First-principles data

N2O adsorbed on bare bixbyite Y2O3(111), coverage 0.52 per nm², intact by r2SCAN+rVV10 → min. d(O–Y), adsorbate O to surface Y 2.82 Å, largest adsorption-induced change in N-O bond length 0.018 Å, largest-magnitude change in N-N bond length on adsorption (signed) -0.009 Å